HSE06+SOC run on WMo₂S₆ [P3m1, #156] finished: thermopower S (undoped, c direction, 900 K) = 328 uV/K
r2SCAN+SOC run on Sb4S3 [R-3m] (remark: The undoped crystal's own electrons and holes change the coefficient by 10 μV/K or more up to 10²⁰ per cm³ at 300 K, up to 10²¹ at 600 K and up to 10²¹ at 900 K, and the second set's often at heavier doping and lower temperature too. Those values, of which some even have their sign reversed, hang on the overlap, and on giving electrons and holes the same relaxation time. r2SCAN can close a real gap. HSE06 gives these bands no gap) finished: thermopower S (undoped, c direction, 300 K) = 13 uV/K, thermopower S (undoped, c direction, 600 K) = -21 uV/K, thermopower S (undoped, c direction, 900 K) = -89 uV/K
r2SCAN+SOC run on AgSbS [Pnma, #62] (remark: The undoped crystal's own electrons and holes change the coefficient by 10 μV/K or more up to 10¹⁸ per cm³ at 300 K, up to 10¹⁹ at 600 K and up to 10²⁰ at 900 K, and the second set's often at heavier doping and lower temperature too. Those values, of which some even have their sign reversed, hang on the gap, and on giving electrons and holes the same relaxation time. r2SCAN usually makes a gap too narrow) finished: intrinsic Sbb(300 K) = -13 uV/K
r2SCAN+SOC run on ordered Ba₀.₅Sr₀.₅Te₂ [P4/nbm, #125] (remark: The undoped crystal's own electrons and holes change the coefficient by 10 μV/K or more up to 10¹⁸ per cm³ at 600 K and up to 10¹⁹ at 900 K, and the second set's often at heavier doping and lower temperature too. Those values hang on the gap, and on giving electrons and holes the same relaxation time. r2SCAN usually makes a gap too narrow. HSE06 gives these bands a gap of 0.94 eV) finished: intrinsic Seebeck coefficient at 300 K = -15 uV/K
r2SCAN+SOC run on SnNS [P2₁/c, #14] finished: Seebeck coefficient S of the undoped material at 900 K along the axis of second-highest conductivity = -20 uV/K
r2SCAN+SOC run on Rb₂AgAsS₄ [P1̄, #2] finished: intrinsic Seebeck coefficient at 900 K = -775 uV/K
HSE06+SOC run on Ta₂Co₂AlSb [I4̄2d, #122] finished: intrinsic Seebeck coefficient at 600 K = -115 uV/K
HSE06+SOC run on BaMg2Sn2 [P4/nmm] finished: intrinsic a-axis thermopower at 300 K = 3 uV/K, intrinsic a-axis thermopower at 600 K = 3 uV/K, intrinsic a-axis thermopower at 900 K = -2 uV/K, thermopower S (undoped, c direction, 300 K) = 10 uV/K, thermopower S (undoped, c direction, 600 K) = 21 uV/K, thermopower S (undoped, c direction, 900 K) = 28 uV/K